DFT results

Within r²SCAN+rVV10, a surface Hf atom (bonded to 6 O, and to N of the adsorbate; 1.5 Å below the adsorbate-free surface's top heavy atom) beside intact adsorbed trimethyl(pyrrolidino)silane on surface-hydroxylated m-HfO2(-111) (2.3 OH_t and 2.3 OH_br per nm²) (coverage 0.76 × 10¹⁴ cm⁻²) is found to have a minimum Hf–O bond length of 2.07 Å, a maximum Hf–O bond length of 2.22 Å and a hafnium–nitrogen bond distance to the adsorbate of 2.51 Å.